{"compound": "Pt2 Se10 Sn2 Ti1", "system": "neutral V_Se defect (next to 1 Sn and 2 Ti) in a sheet, 30-atom cell, from the pure elements", "method": "HSE06", "remark": "doubtful: it includes the strain energy of another functional's geometry", "energy of formation [eV]": 1.93}
{"compound": "antiperovskite Ba3SnO", "space_group": "Pm-3m", "system": "La substituting for Ba, 16.7% La", "method": "HSE06", "calculated highest occupied to lowest unoccupied eigenvalue gap [eV]": 0.000}
{"compound": "Pt5Cu", "space_group": "C2/m", "system": "(100) surface, 17.4 Å film", "method": "r²SCAN", "work function φ [eV]": 5.78}
{"compound": "ZnHfN2", "space_group": "P3m1", "method": "r2SCAN+rVV10", "enthalpy of formation [eV atom⁻¹]": -1.23}
{"compound": "Ni1 Sc1", "system": "thin film exposing the (110) face, about 9 Å thick, with Cu for the outermost Ni", "method": "PBEsol", "mean distance to the closest neighbouring atom [angstrom]": 2.590, "out-of-plane distance between the outermost atoms [angstrom]": 6.900, "distance from a substituted site to the nearest host atom in the film [angstrom]": 2.625}
{"compound": "C2 Hf1 Ta3", "space_group": "P-3m1, #164", "method": "r2SCAN+SOC", "density of electronic states g(E) within roughly 0.4 eV on either side of the Fermi level [states/eV per atom]": 0.467}
{"compound": "Ag3 Al1 Cu1 Ti1", "space_group": "Amm2, #38", "method": "r²SCAN", "crystal density [g/cm^3]": 8.183, "mean distance to the closest neighbouring atom [angstrom]": 2.700, "lattice parameter a [angstrom]": 4.574, "b-axis length [angstrom]": 4.619, "cell length c [angstrom]": 8.875, "average bond length from Cu to its 14 closest atoms [angstrom]": 2.909}
{"compound": "Ga2 Ni5 Pt2", "space_group": "C2/m, #12", "system": "(110) surface plane, 13.5 Å film", "method": "r²SCAN", "calculated bandgap [eV]": 0.00}
{"compound": "Pd1 Sr2 Zn1", "space_group": "R3m, #160", "method": "LDA", "remark": "doubtful", "average v_F [10⁵ m/s]": 5.196}
{"compound": "Zr3Pt2PdZn3", "space_group": "P-62m", "system": "(10-10) surface, 18.6 Å film", "method": "r2SCAN+SOC", "density of electronic states g(E) within roughly 0.2 eV on either side of the Fermi level [states/eV per atom]": 0.617}
{"compound": "Hf1 Te4 Ti1", "space_group": "P2/m, #10", "system": "2D sheet, 1 layer", "method": "PET-OMat-S (machine-learned potential)", "remark": "doubtful: it includes the strain energy of another functional's geometry", "enthalpy of formation [eV atom⁻¹]": -0.76}
{"compound": "Cd1 Mg1 Se3 Zn1", "space_group": "P63mc, #186", "system": "(10-10) surface plane, 7.2 Å film", "method": "GAM", "CBM depth below vacuum [eV]": 3.85}
{"compound": "Pt1 Ti1 Y1", "space_group": "P-62m, #189", "method": "mBEEF", "remark": "doubtful: it includes the strain energy of another functional's geometry", "enthalpy of formation [eV atom⁻¹]": -0.91}
{"compound": "In3Ga4AlN8", "space_group": "Pm", "method": "PBEsol", "calculated maximum bandgap in the neighbourhood of the Fermi energy [eV]": 0.756, "calculated highest occupied to lowest unoccupied eigenvalue gap [eV]": 0.756}
{"compound": "Co3 La3 Sb1", "space_group": "P63/m, #176", "system": "(0001) surface plane, 10.6 Å film", "method": "r²SCAN", "remark": "doubtful", "E_surf [J/m2]": 1.05}
{"compound": "B1 Ga3 N2 P2", "space_group": "P3m1, #156", "system": "neutral V_B defect, 32-atom cell", "method": "r²SCAN", "remark": "doubtful: the result may have an error that comes from the set-up or the analysis", "average displacement of first-nearest-neighbor atoms away from the defect site [angstrom]": 0.212}
{"compound": "Sc6 Te5", "space_group": "C2/m, #12", "method": "r²SCAN", "density of electronic states g(E) within roughly 0.4 eV on either side of the Fermi level [states/eV per atom]": 0.900}
{"compound": "B1 Ge2 Mn6", "space_group": "P-62m, #189", "system": "neutral V_Mn defect (13-fold site), 27-atom cell", "method": "r2SCAN+rVV10", "density of electronic states g(E) within roughly 0.4 eV on either side of the Fermi level [states/eV per atom]": 0.525, "spin polarisation near the Fermi level [%]": -42.47, "cell spin magnetic moment [Bohr magnetons]": 53.7, "largest local magnetic moment (spin contribution) [Bohr magnetons]": 3.472}
{"compound": "Ni7 Zn1", "space_group": "Fm-3m, #225", "method": "PBEsol+DMFT", "maximum long-time d-shell magnetic moment in the paramagnetic phase [Bohr magnetons]": 0.263, "max. d-shell μ_inst [Bohr magnetons]": 1.019}
{"compound": "Ba3CaRu2O8Cl", "space_group": "P1", "system": "far pair", "method": "PET-OMat-S (machine-learned potential)", "pair interaction energy E_int (negative values indicate attraction) [eV]": -0.119}
{"compound": "carbon", "space_group": "P6/mmm, #191", "system": "neutral H_i defect, 72-atom cell", "method": "SCC-DFTB+LJ (tight binding)", "cell spin magnetic moment [Bohr magnetons]": 1, "largest local magnetic moment (spin contribution) [Bohr magnetons]": 0.895}
{"compound": "Fe1 Pd3 Ti4", "space_group": "P4/mmm, #123", "system": "(110) surface plane, 8.0 Å film", "method": "LDA", "work function φ [eV]": 3.91}
{"compound": "Co2 Mg1 Nb1", "space_group": "Fm-3m, #225", "system": "(110) surface plane, 6.3 Å film", "method": "HSE06", "calculated bandgap [eV]": 0.00}
{"compound": "Ga1 Ni1 Pt1 Sc1", "space_group": "P63mc, #186", "system": "(10-10) surface plane, 3.6 Å film", "method": "PBEsol", "calculated bandgap [eV]": 0.00}
{"compound": "N5 Nb1 Ti4", "space_group": "Fmmm, #69", "method": "PBEsol", "calculated bandgap [eV]": 0.00}
{"compound": "CsHS2O7", "space_group": "P-1", "method": "HSE06", "calculated maximum bandgap in the neighbourhood of the Fermi energy [eV]": 7.436, "calculated highest occupied to lowest unoccupied eigenvalue gap [eV]": 7.436}
{"compound": "Al2O3", "space_group": "Pbcn", "system": "Au substituting for Al, 1 in 16", "method": "LDA+U", "cell spin magnetic moment [Bohr magnetons]": 1.999, "largest local magnetic moment (spin contribution) [Bohr magnetons]": 0.856}
{"compound": "Pd7 W1", "space_group": "I4/mmm, #139", "system": "Au_Pd defect (next to 8 Pd and 4 W), 1 in 28", "method": "r2SCAN+SOC", "remark": "doubtful: it includes the strain energy of another functional's geometry", "energy of substitution [eV]": 0.62}
{"compound": "L12 TaRh3", "space_group": "Pm-3m", "system": "Ti substituting for Rh, 1 in 24", "method": "r²SCAN", "lattice parameter a [angstrom]": 3.874, "average distance from the dopant site to its 12 nearest neighbors [angstrom]": 2.753, "change in cell volume per atom [%]": 0.771}
{"compound": "Cd3 Mg1 S3 Se1", "space_group": "P3m1, #156", "system": "(11-20) surface plane, 8.3 Å film", "method": "HSE06", "mean distance to the closest neighbouring atom [angstrom]": 2.475, "film thickness measured between the outermost atomic centers [angstrom]": 6.988, "closest atom–atom distance [angstrom]": 2.375}
{"compound": "Mg5 O8 Zn3", "space_group": "P2/m, #10", "system": "Sb_Mg defect (site 2 of 3), 1 in 10", "method": "HSE06", "remark": "doubtful: it includes the strain energy of another functional's geometry", "energy of substitution [eV]": 8.58}
{"compound": "C2 Hf2 N3 Zr3", "space_group": "Cm, #8", "system": "neutral V_N defect (site 3 of 3), 30-atom cell", "method": "r²SCAN", "average displacement of first-nearest-neighbor atoms away from the defect site [angstrom]": 0.063, "maximum atomic displacement in the host lattice [angstrom]": 0.093}